tetragonal NbAu4Zn intermetallic (P4/mmm) was studied in r²SCAN, where its formation enthalpy equals -0.16 eV/atom. Within r²SCAN, orthorhombic Mg5Pt6Au intermetallic (Immm) is found to have a formation enthalpy of -0.79 eV/atom. Within r²SCAN, orthorhombic V2WRu5 intermetallic (Pbam) is found to have a formation enthalpy of -0.15 eV/atom. Within r²SCAN, orthorhombic Cu2Ag3Au2 intermetallic (Cmmm) is found to have a formation enthalpy of -0.02 eV/atom. monoclinic Na2MnPa2Se6 (sodium manganese protactinium selenide) (C2/m) was studied in r2SCAN+rVV10, where its formation enthalpy equals -1.43 eV/atom. Within r²SCAN, tetragonal V3P (vanadium phosphide) (P42/n) is found to have a formation enthalpy of -0.74 eV/atom. Within r2SCAN+U, GaAlCr2O6 (R3) is found to have a formation enthalpy of -2.56 eV/atom. Within r2SCAN+U, bonattite (CuSO4·3H2O) is found to have a formation enthalpy of -1.21 eV/atom. Measurements on it find a formation enthalpy of -402.3 kcal/mol for CuSO4(H2O)3, or -1.163 eV/atom (298 K). Within r²SCAN, monoclinic CaAgF6 (calcium silver fluoride) (C2/m) is found to have a formation enthalpy of -2.16 eV/atom. tetragonal Zr10VBi5 intermetallic (I422) was studied in r²SCAN, where its formation enthalpy equals -0.40 eV/atom. tetragonal Rh2NbSn intermetallic (I4/mmm) was studied in r²SCAN, where its formation enthalpy equals -0.50 eV/atom. SrCeAgSe3 (Cmcm) was studied in r2SCAN+rVV10, where its formation enthalpy equals -1.75 eV/atom.